Computed values

At the r²SCAN+rVV10 level, FrNbS3 (space group Pnma) shows a mean net atomic charge of Fr from Bader analysis of 0.85 e, a mean net atomic charge of Nb from Bader analysis of 1.97 e and a mean net atomic charge of S from Bader analysis of -0.94 e.

At the r²SCAN+rVV10 level, cubic CuTi2Te4 (space group Fd-3m) shows a saturation magnetisation μ_0M_s of 0.068 T and a spin polarization at EF of 84 %.